Calculated properties

r2SCAN+rVV10 predicts that triclinic InPSe2S2 (P1, triclinic) has a first moment of the normalized indium partial phonon density of states of 119 cm⁻¹, a first moment of the normalized phosphorus partial phonon density of states of 390 cm⁻¹, a first moment of the normalized selenium partial phonon density of states of 140 cm⁻¹ and a first moment of the normalized sulfur partial phonon density of states of 244 cm⁻¹. r2SCAN predicts that tetragonal Ca2MgNpN4 (I4/mmm, tetragonal) has a first moment of the normalized calcium partial phonon density of states of 262 cm⁻¹, a first moment of the normalized magnesium partial phonon density of states of 206 cm⁻¹, a first moment of the normalized neptunium partial phonon density of states of 156 cm⁻¹ and a first moment of the normalized nitrogen partial phonon density of states of 425 cm⁻¹. r2SCAN+rVV10 predicts that orthorhombic indium dichloride (Pnna, orthorhombic) has a first moment of the normalized indium partial phonon density of states of 88 cm⁻¹ and a first moment of the normalized chlorine partial phonon density of states of 145 cm⁻¹. r2SCAN+rVV10 predicts that monoclinic CuMnInSe3 (Cm, monoclinic) has a first moment of the normalized phonon density of states of 143 cm⁻¹, a Debye temperature ΘD based on the mean phonon frequency ⟨ω⟩ of 274 K, a largest phonon band gap of 9 cm⁻¹, a ZPE of 26.5 meV/atom and a constant-volume specific heat (Cv, 298 K) of 0.303 J g⁻¹ K⁻¹. r2SCAN+rVV10 gives monoclinic Rb2Pb3I8 (C2/m, monoclinic) a first moment of the normalized rubidium partial phonon density of states of 65 cm⁻¹, a first moment of the normalized lead partial phonon density of states of 59 cm⁻¹ and a first moment of the normalized iodine partial phonon density of states of 61 cm⁻¹. r2SCAN+rVV10 predicts that monoclinic CsScGeS3 (P2_1/m, monoclinic) has a first moment of the normalized cesium partial phonon density of states of 61 cm⁻¹, a first moment of the normalized scandium partial phonon density of states of 210 cm⁻¹, a first moment of the normalized germanium partial phonon density of states of 146 cm⁻¹ and a first moment of the normalized sulfur partial phonon density of states of 226 cm⁻¹. r2SCAN+U gives rhombohedral MnPtF6 (R-3, rhombohedral) a first moment of the normalized manganese partial phonon density of states of 204 cm⁻¹, a first moment of the normalized platinum partial phonon density of states of 193 cm⁻¹ and a first moment of the normalized fluorine partial phonon density of states of 317 cm⁻¹. r2SCAN gives orthorhombic KPd2F5 (Pnma, orthorhombic) a first moment of the normalized potassium partial phonon density of states of 103 cm⁻¹, a first moment of the normalized palladium partial phonon density of states of 174 cm⁻¹ and a first moment of the normalized fluorine partial phonon density of states of 285 cm⁻¹. r2SCAN+U gives orthorhombic lithium hypomanganate (Pmn2_1, orthorhombic) a first moment of the normalized lithium partial phonon density of states of 412 cm⁻¹, a first moment of the normalized manganese partial phonon density of states of 360 cm⁻¹ and a first moment of the normalized oxygen partial phonon density of states of 437 cm⁻¹. r2SCAN gives TaFeRuGa (F-43m) a first moment of the normalized tantalum partial phonon density of states of 152 cm⁻¹, a first moment of the normalized iron partial phonon density of states of 234 cm⁻¹, a first moment of the normalized ruthenium partial phonon density of states of 211 cm⁻¹ and a first moment of the normalized gallium partial phonon density of states of 193 cm⁻¹. r2SCAN+rVV10 gives monoclinic titanium triselenide (P2_1/m, monoclinic) a first moment of the normalized phonon density of states of 167 cm⁻¹, a Debye temperature ΘD based on the mean phonon frequency ⟨ω⟩ of 320 K, a largest phonon band gap of 34 cm⁻¹, a ZPE of 31.0 meV/atom and a constant-volume specific heat (Cv, 298 K) of 0.328 J g⁻¹ K⁻¹. r2SCAN predicts that tetragonal La3Cu4P4O2 (I4/mmm, tetragonal) has a first moment of the normalized lanthanum partial phonon density of states of 129 cm⁻¹, a first moment of the normalized copper partial phonon density of states of 117 cm⁻¹, a first moment of the normalized phosphorus partial phonon density of states of 255 cm⁻¹ and a first moment of the normalized oxygen partial phonon density of states of 374 cm⁻¹. r2SCAN gives rhombohedral Ag3SeO3F3 (R3, rhombohedral) a first moment of the normalized phonon density of states of 240 cm⁻¹, a Debye temperature ΘD based on the mean phonon frequency ⟨ω⟩ of 460 K, a largest phonon band gap of 268 cm⁻¹, a ZPE of 44.6 meV/atom and a constant-volume specific heat (Cv, 298 K) of 0.424 J g⁻¹ K⁻¹. r2SCAN gives rhombohedral Nb6Zn7 (R-3m, rhombohedral) a first moment of the normalized niobium partial phonon density of states of 168 cm⁻¹ and a first moment of the normalized zinc partial phonon density of states of 179 cm⁻¹. r2SCAN+U+rVV10 gives triclinic C2H14CuF8N2O4V2 (P-1, triclinic) a first moment of the normalized fluorine partial phonon density of states of 290 cm⁻¹. r2SCAN gives tetragonal BaCaGe (P4/nmm, tetragonal) a first moment of the normalized phonon density of states of 115 cm⁻¹, a Debye temperature ΘD based on the mean phonon frequency ⟨ω⟩ of 221 K, a largest phonon band gap of 0 cm⁻¹, a ZPE of 21.4 meV/atom and a constant-volume specific heat (Cv, 298 K) of 0.290 J g⁻¹ K⁻¹.